## copper–ligand dissociation step Cu(CH3N(CH3)CH2C(CH3)O)* → Cu* + CH3N(CH3)CH2C(CH3)O* on the Al/Cu-terminated θ-CuAl2(101) slab
harmonic transition-state theory on RPBE//rev-vdW-DF2 results
remark: the saddle has no imaginary mode on a rigid slab; the barrier may be too low, as DFT didn't follow the whole path; an earlier saddle may be higher
200 °C forward rate constant, log10(k/s⁻¹): 7.5
300 °C forward rate constant, log10(k/s⁻¹): 8.4
400 °C forward rate constant, log10(k/s⁻¹): 9.0
lg(k_rev/s⁻¹) at 300 °C, site-normalised, unit coverages: 6.4

## reaction Ni(dmap)* → Ni(CH3N(CH3)CH2C(CH3)O)* + H* on Al-terminated NiAl(100), dmap: 1-dimethylamino-2-propoxide
harmonic transition-state theory on rev-vdW-DF2 results
remark: this method missed its lab check on barriers; the barrier may be too low, as DFT didn't follow the whole path
200 °C forward rate constant, log10(k/s⁻¹): 0.7
300 °C forward rate constant, log10(k/s⁻¹): 3.0
400 °C forward rate constant, log10(k/s⁻¹): 4.7
lg(k_rev/s⁻¹) at 300 °C, site-normalised, unit coverages: 3.6

## reaction Rh(CH2CHCHCH2)(Cp)* → Rh(CH2CHCCH2)(Cp)* + H* on Rh(111) precovered with 10.2 O per nm², supercell area of 1.57 nm²
harmonic transition-state theory on r2SCAN+rVV10//rev-vdW-DF2 results
remark: the same calculation in rev-vdW-DF2 missed its lab check on clean surfaces' barriers; an adsorbate's ring lies on the surface, and has nearly left its metal; the slab's lower magnetic state isn't used; may be too fast, as any rise to the separated fragments isn't counted
200 °C forward rate constant, log10(k/s⁻¹): -2.0
300 °C forward rate constant, log10(k/s⁻¹): 1.0
400 °C forward rate constant, log10(k/s⁻¹): 3.0

## surface reaction N2H4(ads) + F(ads) → NH2NH(ads) + HF(ads) on Ir(211) bearing 12.8 preadsorbed F per nm², supercell area of 1.09 nm²
harmonic transition-state theory on r2SCAN+rVV10//rev-vdW-DF2 results
remark: the same calculation in rev-vdW-DF2 missed its lab check on clean surfaces' barriers; the layer rearranges into a higher form than its reference, and a lower one may exist
log10 of the site-normalized forward rate constant in s⁻¹ at unit coverages, 200 °C: 6.3
log10 of the site-normalized forward rate constant in s⁻¹ at unit coverages, 300 °C: 7.6
log10 of the site-normalized forward rate constant in s⁻¹ at unit coverages, 400 °C: 8.5

## HCO(ads) → CH(ads) + O(ads) on Al-terminated Ni2Al3(10-11)
harmonic transition-state theory on rev-vdW-DF2 results
remark: this method missed its lab check on barriers
200 °C forward rate constant, log10(k/s⁻¹): 6.2
300 °C forward rate constant, log10(k/s⁻¹): 7.5
400 °C forward rate constant, log10(k/s⁻¹): 8.4
lg(k_rev/s⁻¹) at 300 °C, site-normalised, unit coverages: -10.6

## decomposition of chemisorbed or physisorbed CoH(PF3)3 to surface-bound Co(PF3)3 and H on Co/Si-terminated CoSi2(110)
harmonic transition-state theory on r2SCAN+rVV10//rev-vdW-DF2 results
remark: the same calculation in rev-vdW-DF2 missed its lab check on barriers
200 °C forward rate constant, log10(k/s⁻¹): 10.8
300 °C forward rate constant, log10(k/s⁻¹): 11.3
400 °C forward rate constant, log10(k/s⁻¹): 11.7
lg(k_rev/s⁻¹) at 300 °C, site-normalised, unit coverages: 8.4

## reaction Ti(CH3)* → Ti* + CH3* on Si/Ti-terminated C54-TiSi2(131) (axes a < b < c)
harmonic transition-state theory on r2SCAN+rVV10//rev-vdW-DF2 results
remark: the same calculation in rev-vdW-DF2 missed its lab check on barriers
200 °C forward rate constant, log10(k/s⁻¹): 2.2
300 °C forward rate constant, log10(k/s⁻¹): 4.0
400 °C forward rate constant, log10(k/s⁻¹): 5.2
lg(k_rev/s⁻¹) at 300 °C, site-normalised, unit coverages: 9.1

## dissociation of adsorbed MoO2F2 into adsorbed MoO2F and F on Si-precovered Mo(110) (10.7 Si atoms per nm²), supercell area of 1.12 nm²
harmonic transition-state theory on r2SCAN+rVV10//rev-vdW-DF2 results
remark: the same calculation in rev-vdW-DF2 missed its lab check on clean surfaces' barriers; the surface itself rearranges; an adsorbed state may be short-lived; no saddle, as the path falls straight to the products; may be too fast, as any rise to the separated fragments isn't counted
200 °C forward rate constant, log10(k/s⁻¹): 10.1
300 °C forward rate constant, log10(k/s⁻¹): 10.5
400 °C forward rate constant, log10(k/s⁻¹): 10.9

## dissociation of adsorbed CH3CH(CH3)NCH2 into adsorbed CH3CH(CH3)NCH and H on Ni/Si-terminated NiSi(010) (b < a < c setting)
harmonic transition-state theory on r2SCAN+rVV10//rev-vdW-DF2 results
remark: the same calculation in rev-vdW-DF2 missed its lab check on barriers
200 °C forward rate constant, log10(k/s⁻¹): 2.5
300 °C forward rate constant, log10(k/s⁻¹): 4.4
400 °C forward rate constant, log10(k/s⁻¹): 5.7
lg(k_rev/s⁻¹) at 300 °C, site-normalised, unit coverages: 5.0
log10 of the reaction probability per gas-surface collision at 300 °C: 0.0

## SiH3CH3(ads) → SiH2CH3(ads) + H(ads) on Si-terminated IrSi(011), axes b < a < c, at an Si precoverage of 7.6 nm⁻², supercell area of 1.57 nm²
harmonic transition-state theory on optB88-vdW//rev-vdW-DF2 results
remark: the same calculation in rev-vdW-DF2 missed its lab check on clean surfaces' barriers
200 °C forward rate constant, log10(k/s⁻¹): 8.8
300 °C forward rate constant, log10(k/s⁻¹): 9.2
400 °C forward rate constant, log10(k/s⁻¹): 9.5
lg(k_rev/s⁻¹) at 300 °C, site-normalised, unit coverages: 2.6
log10 of the reaction probability per gas-surface collision at 300 °C: -1.9

## reaction SiH3N(CH3)2* → SiH2N(CH3)2* + H* on Si-terminated tetragonal MoSi2(112) precovered with 3.6 (Cp) per nm², supercell area of 1.65 nm²
harmonic transition-state theory on RPBE//rev-vdW-DF2 results
remark: the layer rearranges into a higher form than its reference, and a lower one may exist; the search may have missed a lower arrangement of the layer; may be too fast, as any rise to the separated fragments isn't counted; the reactant is unbound in this method, so this means little
200 °C forward rate constant, log10(k/s⁻¹): -10.7
300 °C forward rate constant, log10(k/s⁻¹): -7.1
400 °C forward rate constant, log10(k/s⁻¹): -4.5

## the reaction SiH2I2* → SiHI2* + H* on Si-terminated Mo3Si(110) precovered with 3.7 PF3 per nm², 1.35 nm² cell
harmonic transition-state theory on RPBE//rev-vdW-DF2 results
remark: the layer rearranges into a higher form than its reference, and a lower one may exist; the saddle is mainly another motion than the bond's breaking; the reactant is unbound in this method, so this means little
200 °C forward rate constant, log10(k/s⁻¹): 12.4
300 °C forward rate constant, log10(k/s⁻¹): 12.4
400 °C forward rate constant, log10(k/s⁻¹): 12.4